Computed values

GaAlBP3 (space group Cm, monoclinic); HSE06 hybrid DFT; incompressibility 108 GPa
Ru3Co3Ni2 (space group Immm, orthorhombic), lattice parameters set to Fe3Co3Ni2 values; r2SCAN meta-GGA (remark: doubtful); incompressibility 287 GPa
ScCrC2 (space group P4/nmm, tetragonal); HSE06 hybrid DFT; incompressibility 217 GPa
Cs2NaGaBr6 (space group Fm-3m, cubic), lattice parameters set to Cs2NaInBr6 values; BEEF-vdW; incompressibility 12 GPa
Ir2RhAl4 (space group R-3m); PET-OMat-S (machine-learned potential); incompressibility 170 GPa
Cu2HgSnTe4 (space group Ama2, orthorhombic); SevenNet-l3i5 (machine-learned potential); incompressibility 41 GPa
Mn2Pt3 (space group I4/mmm); MACE-MPA-0 (machine-learned potential) (remark: not the ground state); incompressibility 182 GPa
Ba2SbBr (space group R-3m, rhombohedral); SevenNet-l3i5 (machine-learned potential); incompressibility 28 GPa
thallium(I) hexafluoroantimonate (space group R-3, rhombohedral); r2SCAN meta-GGA; incompressibility 22 GPa
Al2SbBi (space group R-3m, rhombohedral); PET-OMat-S (machine-learned potential); incompressibility 56 GPa
MnCo3 (space group P6_3/mmc, hexagonal); PET-OMat-S (machine-learned potential); incompressibility 134 GPa
Co2Pt7 (space group Fmmm); DFT (PBEsol); incompressibility 271 GPa
Hg5Se4Te (space group P3m1, trigonal); Stillinger-Weber (force field); incompressibility 49 GPa
Mo2Ag2NiAl3 (space group P4mm); HSE06 hybrid DFT (remark: doubtful: the run may have ended in a false, metastable or unconverged electronic or spin state); incompressibility 112 GPa
Ni7Pb (space group Fm-3m); PET-OMat-S (machine-learned potential); incompressibility 167 GPa
Zr4TaC5 (space group I4/m); r2SCAN meta-GGA; incompressibility 252 GPa